Computed values

half-Heusler HfIrSb, gap: HSE06, wavelength: 262, period: 100, width: 30, height: 150
functional: r2SCAN+rVV10 with the gap of HSE06, with independent particles
film RI at 262 nm: 2.74
film extinction coefficient at 262 nm: 1.99

In4Te2S in Pnnm, temperature: 300, bands: hse06, carriers: electrons, doping: 19
functional: strained cells' stresses (r2SCAN+rVV10)
longitudinal elastic stiffness given to AMSET: 48 GPa

La3Cu3BiSb3 in R3m
functional: r²SCAN
V/N: 27 Å^3/atom

RbCuGeS3 in P4cc, (2 0 1) slab
functional: r²SCAN
remark: perhaps lowered by a distortion
γ_surf: 0.2 J/m2